[DFT (PBEsol)] Nb2 S1 Sn1 (Imm2), (010) surface, t_film = 5.3 Å: average DOS within approximately ±0.2 eV of the Fermi level = 1.047 states/eV per atom
[r2SCAN meta-GGA] hexagonal GST124 (R-3m), (10-11) surface, t_film = 11.2 Å (remark: doubtful): average DOS within approximately ±0.2 eV of the Fermi level = 0.333 states/eV per atom
[DFT-LDA] CdI2-type iron(II) bromide, two-dimensional (2D) nanosheet, 1 ML: average DOS within approximately ±0.2 eV of the Fermi level = 1.004 states/eV per atom, near-EF spin polarization = -100 %, maximum local spin moment = 3.340 Bohr magnetons
[DFT (PBE)] Mo3 N4 Ta3 (P4mm), (110) surface, t_film = 8.6 Å: average DOS within approximately ±0.2 eV of the Fermi level = 0.586 states/eV per atom
[DFT (PBEsol)] Ca1 Cd2 La1, (110)-oriented slab, around 11 angstroms thick, outermost calcium swapped out for scandium: average DOS within approximately ±0.2 eV of the Fermi level = 1.061 states/eV per atom
[DFT (PBEsol)] Al1 Cu1 (P21/m), (010) surface, t_film = 6.8 Å (remark: doubtful): average DOS within approximately ±0.2 eV of the Fermi level = 0.373 states/eV per atom
[DFT (PBE)] C1 Mo2 N1 Ti2 (I-4m2): average DOS within approximately ±0.2 eV of the Fermi level = 0.823 states/eV per atom, modulus of rigidity (Hill average) = 89.78 GPa, Young's modulus (Voigt–Reuss–Hill average) = 232.9 GPa, C11 = 417.4 GPa, C12 = 132.8 GPa, C13 = 121.7 GPa
[DFT (PBEsol)] C49 hafnium disilicide (Cmcm): average DOS within approximately ±0.2 eV of the Fermi level = 0.228 states/eV per atom
[AM05] alpha-tungsten diphosphide: average DOS within approximately ±0.2 eV of the Fermi level = 0.260 states/eV per atom
[rSCAN] ordered Sn0.25Ge0.75 (P3m1): average DOS within approximately ±0.2 eV of the Fermi level = 0.047 states/eV per atom
[WC] B2 Co1 Fe1 (Pmn21): average DOS within approximately ±0.2 eV of the Fermi level = 0.582 states/eV per atom, near-EF spin polarization = -66.33 %, maximum local spin moment = 1.334 Bohr magnetons
[DFT (PBEsol)] MgLiSn (F-43m), (110) surface, 6.7 Å film: average DOS within approximately ±0.2 eV of the Fermi level = 0.654 states/eV per atom
[PW91] ordered PtSe1.5Te0.5 (P3m1), two-dimensional (2D) nanosheet, number of layers: 2: average DOS within approximately ±0.2 eV of the Fermi level = 0.266 states/eV per atom
[DFT (PBE)] La1 P4 Y3 (I4/mmm), (100) surface, t_film = 8.7 Å (remark: doubtful): average DOS within approximately ±0.2 eV of the Fermi level = 0.050 states/eV per atom
[DFT (PBE)] TiHfCN (R3m), (11-20) surface, 7.8 Å film: average DOS within approximately ±0.2 eV of the Fermi level = 0.275 states/eV per atom
[WC] TaN, (10-10) film, about 8 Å thick: average DOS within approximately ±0.2 eV of the Fermi level = 0.406 states/eV per atom
[DFT-LDA] mercury telluride (I-4m2): average DOS within approximately ±0.2 eV of the Fermi level = 0.395 states/eV per atom, mean Fermi speed = 10.94 10⁵ m/s
[r2SCAN meta-GGA] ordered TiSi0.5Ge0.5 (P2/m), (110) surface, t_film = 4.5 Å: average DOS within approximately ±0.2 eV of the Fermi level = 0.664 states/eV per atom
[DFT (PBEsol)] Ga1 Hf2 (I4/mcm), (101) surface, t_film = 4.2 Å: average DOS within approximately ±0.2 eV of the Fermi level = 1.265 states/eV per atom
[DFT (PBE)] ordered Ta0.5Nb0.5C (P-6m2), (11-20) surface, t_film = 6.2 Å: average DOS within approximately ±0.2 eV of the Fermi level = 0.613 states/eV per atom
[DFT (PBE)] Ge2 Lu1 Ni2 (I4/mmm), (100) surface, t_film = 6.0 Å: average DOS within approximately ±0.2 eV of the Fermi level = 0.670 states/eV per atom
[r2SCAN meta-GGA] C1 Hf1 N3 Ti3 (R3m), (11-20) surface, t_film = 4.6 Å: average DOS within approximately ±0.2 eV of the Fermi level = 0.391 states/eV per atom
[DFT (PBEsol)] Au5 Li2 (C2/m), (110) surface, t_film = 8.0 Å (remark: doubtful): average DOS within approximately ±0.2 eV of the Fermi level = 0.275 states/eV per atom
[r2SCAN meta-GGA] Ca3 Cl2 Cu2 O4 (I4/mmm), (101) surface, t_film = 11.5 Å (remark: doubtful): average DOS within approximately ±0.2 eV of the Fermi level = 0.177 states/eV per atom
[DFT (PBE)] WMoO4 (Cmmm), (010) surface, 7.0 Å film: average DOS within approximately ±0.2 eV of the Fermi level = 0.414 states/eV per atom
[DFT (PBE)] ordered Zr0.5Ti0.5Si2 (F222), (110) surface, t_film = 6.4 Å: average DOS within approximately ±0.2 eV of the Fermi level = 0.530 states/eV per atom
[optB88-vdW] MnP-type ZrTe (Pnma), (100) surface, 14.8 Å film: average DOS within approximately ±0.2 eV of the Fermi level = 0.757 states/eV per atom
[r2SCAN+rVV10] Hg1 Pt3 (Pm-3m): average DOS within approximately ±0.2 eV of the Fermi level = 0.958 states/eV per atom, mean Fermi speed = 4.000 10⁵ m/s
[WC] Mo1 W2 (I4/mmm): average DOS within approximately ±0.2 eV of the Fermi level = 0.513 states/eV per atom, mean Fermi speed = 7.232 10⁵ m/s
[revPBE] fcc copper, (111) surface, t_film = 16.8 Å: average DOS within approximately ±0.2 eV of the Fermi level = 0.322 states/eV per atom
[DFT (PBEsol)] Nb4CN2 (I-4m2), (100) surface, 10.9 Å film: average DOS within approximately ±0.2 eV of the Fermi level = 0.470 states/eV per atom
[DFT (PBE)] MnP-type chromium phosphide: average DOS within approximately ±0.2 eV of the Fermi level = 0.873 states/eV per atom